Computed values

interstitial H in amorphous In-Mg oxide (In:Mg = 5:1) (145-atom sample no. 4, Fermi level at the conduction band minimum, against ½H2) was studied in HSE06 (relaxed in HSE06) (remark: a learned potential made the glass; not checked against measurements; includes a lasting rearrangement of the glass), where its energy of formation at the most favourable site as a hydroxyl group with two neighbouring trapped electrons (charge -1) equals 0.35 eV. Within HSE06, vacant O site in amorphous In–Ga–Zn oxide (In:Ga:Zn = 3:2:1) (structure 6, 174 atoms per cell, EF = EC, μ = ½E(O2)) (remark: a learned potential made the glass; not checked against measurements) is found to have a formation energy of the most favorable site in the +2 charge state of 1.59 eV. Within HSE06, amorphous indium gallium magnesium oxide (In:Ga:Mg = 1:1:1 in atomic ratio) with interstitial hydrogen (structure 6, 154 atoms per cell, EF = EC, μ = ½E(H2)) (remark: a learned potential made the glass; not checked against measurements; includes a lasting rearrangement of the glass) is found to have an energy of formation at the most favourable site as a hydroxyl group with two neighbouring trapped electrons (charge -1) of -0.73 eV. O-site vacancy in a low-density amorphous InGaZnO4 model (5.53 g/cm³) (structure 5, 168 atoms per cell, EF = EC, μ = ½E(O2)) was studied in HISS (remark: a learned potential made the glass; not checked against measurements; corrected for the glass's own relaxation), where its formation energy of the most favorable site in the +2 charge state equals 3.15 eV. Within HISS, interstitial H in amorphous In2O3 (in cells of 150 atoms) (structure 1, 150 atoms per cell, EF = EC, μ = ½E(H2)) (remark: a learned potential made the glass; not checked against measurements; includes a lasting rearrangement of the glass) is found to have an energy of formation at the most favourable site as a hydroxyl group with two neighbouring trapped electrons (charge -1) of -0.45 eV. Within HSE06 (relaxed in HSE06), H at an interstitial site in amorphous In-Ti oxide (In:Ti = 5:1 at. ratio) (structure 5, 155 atoms per cell, EF = EC, μ = ½E(H2)) (remark: a learned potential made the glass; not checked against measurements) is found to have a formation energy of the most favorable site in the +1 charge state of -1.00 eV, a minimum E_form over sites (q = -1, non-hydride structures omitted at q = -1) of 0.77 eV and an energy of formation at the most favourable site as a hydroxyl group with two neighbouring trapped electrons (charge -1) of 0.06 eV. amorphous indium gallium zinc oxide (In:Ga:Zn = 2:2:1 in atomic ratio) with interstitial hydrogen (structure 2, 168 atoms per cell, EF = EC, μ = ½E(H2)) was studied in HISS (remark: a learned potential made the glass; not checked against measurements), where its minimum E_form over sites (q = -1, non-hydride structures omitted at q = -1) equals -0.30 eV. Within r²SCAN, interstitial H in amorphous In-Ga-Sn-Zn oxide (In:Ga:Sn:Zn = 2:1:1:2) (145-atom sample no. 1, Fermi level at the conduction band minimum, against ½H2) (remark: a learned potential made the glass; not checked against measurements; the trap may ionise in a larger cell) is found to have an energy of formation at the most favourable site as a hydroxyl group with two neighbouring trapped electrons (charge -1) of 0.86 eV. Within r²SCAN, amorphous indium tungsten zinc oxide (In:W:Zn = 3:1:2 in atomic ratio) with interstitial hydrogen (structure 2, 155 atoms per cell, EF = EC, μ = ½E(H2)) (remark: a learned potential made the glass; not checked against measurements) is found to have a formation energy of the most favorable site in the +1 charge state of -0.66 eV and a minimum E_form over sites (q = -1, non-hydride structures omitted at q = -1) of 0.20 eV. H at an interstitial site in amorphous Ga-Zn oxide (Ga:Zn = 1:1 at. ratio) (structure 7, 162 atoms per cell, EF = EC, μ = ½E(H2)) was studied in HSE06 (relaxed in HSE06) (remark: a learned potential made the glass; not checked against measurements; includes a lasting rearrangement of the glass), where its energy of formation at the most favourable site as a hydroxyl group with two neighbouring trapped electrons (charge -1) equals 0.34 eV. amorphous indium gallium zinc oxide (In:Ga:Zn = 3:1:1 in atomic ratio) with interstitial hydrogen (structure 4, 168 atoms per cell, EF = EC, μ = ½E(H2)) was studied in HSE06 (remark: a learned potential made the glass; not checked against measurements; includes a lasting rearrangement of the glass), where its energy of formation at the most favourable site as a hydroxyl group with two neighbouring trapped electrons (charge -1) equals 0.43 eV. interstitial H in amorphous In-Sn oxide (In:Sn = 5:1) (155-atom sample no. 2, Fermi level at the conduction band minimum, against ½H2) was studied in HSE06 (relaxed in HSE06) (remark: a learned potential made the glass; not checked against measurements; corrected for the glass's own relaxation), where its formation energy of the most favorable site in the +1 charge state equals -1.80 eV.